Computed values

At the r2SCAN level, Ga<sub>2</sub>TiO<sub>2</sub> [#8] (remark: the magnetic order is undecided) shows a net magnetic moment of 0.05 μB per atom. At the r²SCAN+U level, a (1 0 -1) slab of CrTc<sub>2</sub>O<sub>2</sub>F<sub>7</sub> [#5] shows a surface energy of 1.22 J/m². At the r²SCAN+rVV10 level, TcCCl7 [Cc] shows a formation energy of -0.67 eV per atom. At the r2SCAN level, Hf<sub>2</sub>TiO<sub>6</sub> [#60] shows a theoretical band gap of 3.82 eV. According to r2SCAN, Sr<sub>3</sub>In<sub>2</sub>N<sub>4</sub> [#142] (no spin) has a density of 5.61 g/cm³ and a cohesive energy of 3.80 eV/atom. According to HSEsol, monoclinic BaInLiP₂ [#14] has a volume of 24.3 Å³ per atom. At the r²SCAN+U+rVV10 level, Ni<sub>14</sub>O<sub>13</sub>F<sub>2</sub> [#166] shows a theoretical excess of a free layer's least direct gap over its band gap of 0.09 eV, a depth of a free layer's highest filled level below the vacuum's of 8.22 eV, a step in the vacuum level across a free layer of 0.00 eV, a theoretical excess of a free layer's band gap over the crystal's of 0.00 eV and a net moment of a free layer of 0 μB per nm². According to HSE06, Ba<sub>4</sub>SnC<sub>3</sub> [#12] has a theoretical least direct gap of 0.58 eV.